DFT results

Task: estimate the DFT-PBE result for TaTiO4 (Cmmm, No. 65).
Answer: density of states within about 0.4 eV of the Fermi level 0.482 states/eV per atom, spin polarisation near the Fermi level 49.19 % and largest spin moment on one atom 0.507 μB

Q: What does DFT-PBE give for Li8SbAsV2O12 (C2) (remark: not the ground state; doubtful)?
A: The density of states within about 0.4 eV of the Fermi level is 0.259 states/eV per atom, the spin polarisation near the Fermi level is 91.85 % and the energy of mixing from Li4SbVO6 and Li4AsVO6 in the C2 structure is 9.427 meV/atom.